DFT results

When Ti on In's site next to interstitial O in bixbyite In2O3 (Ia-3) (charge +2, spin 1/2, on the In site with 6 O at a mean 2.19 Å, about C1 symmetry, nucleus: In with 6 O at 2.09 to 2.27 Å, 2.27 Å from the atom with the most spin) is calculated with hybrid DFT (HSE06) (remark: the isotropic part lacks core polarization), the smallest-magnitude principal value of the ¹¹⁵In hyperfine tensor is -18.3 MHz, the indium-115 hyperfine tensor eigenvalue with the second-largest absolute value is -19.6 MHz and the ¹¹⁵In HFC tensor principal value of greatest magnitude is -21.0 MHz.